{"formula": "PbGe2", "sg": "P-3m1", "xc": "HSE06", "remark": "doubtful: it includes the strain energy of another functional's geometry", "formation energy [eV per atom]": 0.21}
{"formula": "In4AlP3Sb2", "sg": "Imm2", "xc": "HSE06", "computed band gap [eV]": 0.73}
{"formula": "Sr2Nb2O7", "sg": "C2/m", "xc": "HSE06", "mean distance from Nb to its 4 nearest neighbours [Å]": 1.862}
{"formula": "TiTaMnNi", "sg": "F-43m", "case": "+1% biaxial strain in the (001) plane", "xc": "GW (G0W0 from PBE)", "computed band gap [eV]": 0.00}
{"formula": "BaSr2S3 (barium strontium sulfide)", "sg": "Immm", "xc": "HLE16", "mean electronic relative permittivity": 3.843, "long-wavelength refractive index (mean over directions)": 1.960}
{"formula": "Cu7Al", "sg": "Fm-3m", "xc": "HSE06", "computed band gap [eV]": 0.00}
{"formula": "BeHgZnTe3", "sg": "Imm2", "xc": "PBEsol", "volume [Å³ per atom]": 27.8}
{"formula": "Cu2HgGeSe2Te2", "sg": "Fmm2", "case": "+1.6% biaxial strain in the (010) plane, other dimensions held", "xc": "r2SCAN", "density of states within about 0.2 eV of the Fermi level [states/eV per atom]": 0.097, "energy relative to the unstrained cell [meV/atom]": 5.137, "mean in-plane stress, positive in tension [GPa]": 1.902}
{"formula": "Ti2ZrS4Se2", "sg": "P3m1", "xc": "rVV10", "remark": "without LO-TO splitting", "highest zone-center phonon frequency [cm⁻¹]": 339}
{"formula": "WRuSi2 (tungsten ruthenium silicide)", "sg": "P-6m2", "xc": "PBEsol", "volume [Å³ per atom]": 14.2}
{"formula": "Ti3FeAl4", "sg": "P4/mmm", "case": "on the lattice of Mn3FeAl4", "xc": "AM05", "density of states within about 0.2 eV of the Fermi level [states/eV per atom]": 0.846}
{"formula": "intermetallic Al2Co", "sg": "P4/mmm", "xc": "EAM (force field)", "volume [Å³ per atom]": 16.9}